Relaxed structures from a DFT study of these cases:
- Ba5Ti4O13 (Fmm2)
- Ruddlesden-Popper Ba5Ti4O13; stress-free
- perovskite BaTiO3; stress-free
- rock-salt BaO; stress-free

They can include metastable forms, forms that only their symmetry keeps from distorting, and reference structures, such as a clean host or a free molecule. Many lattices were held, and may come from another functional. Learned potentials proposed many of the starting structures, and made any amorphous part.

A crystal, started in the Ruddlesden–Popper n = 4 structure (Ba5Ti4O13), relaxed in PBEsol with the lattice free:
{"group": "Fmm2", "cell": {"a": 5.651, "b": 36.901, "c": 5.665}, "sites": [["Ba", "4a", 0, 0, 0.5132], ["Ba", "8c", 0, 0.1067, 0.5129], ["Ba", "8c", 0, 0.2119, 0.5113], ["O", "4a", 0, 0, 0.9986], ["O", "8c", 0, 0.1071, 0.999], ["O", "8c", 0, 0.214, 0.9998], ["O", "16e", 0.2459, 0.0536, 0.2466], ["O", "16e", 0.2465, 0.1613, 0.2493], ["Ti", "8c", 0, 0.0537, 0.0253], ["Ti", "8c", 0, 0.1618, 0.022]]}

A crystal, started in the Ruddlesden–Popper n = 4 structure (Ba5Ti4O13), relaxed in r2SCAN+rVV10 with the lattice free:
{"group": "Fmm2", "cell": {"a": 5.673, "b": 37.038, "c": 5.69}, "sites": [["Ba", "4a", 0, 0, 0.5129], ["Ba", "8c", 0, 0.1067, 0.5127], ["Ba", "8c", 0, 0.2121, 0.5113], ["O", "4a", 0, 0, 0.9988], ["O", "8c", 0, 0.107, 0.9992], ["O", "8c", 0, 0.2137, 0.0002], ["O", "16e", 0.2449, 0.0536, 0.2459], ["O", "16e", 0.2457, 0.1612, 0.2485], ["Ti", "8c", 0, 0.0537, 0.0264], ["Ti", "8c", 0, 0.1616, 0.0234]]}

A crystal, started in the Ruddlesden–Popper n = 4 structure (Ba5Ti4O13), relaxed in LDA with the lattice free:
{"group": "Fmm2", "cell": {"a": 5.586, "b": 36.659, "c": 5.591}, "sites": [["Ba", "4a", 0, 0, 0.5112], ["Ba", "8c", 0, 0.1068, 0.5105], ["Ba", "8c", 0, 0.2121, 0.5089], ["O", "4a", 0, 0, 0.0009], ["O", "8c", 0, 0.1072, 0.0015], ["O", "8c", 0, 0.2141, 0.0023], ["O", "16e", 0.2476, 0.0537, 0.2493], ["O", "16e", 0.2483, 0.1613, 0.2521], ["Ti", "8c", 0, 0.0537, 0.0203], ["Ti", "8c", 0, 0.1618, 0.0156]]}
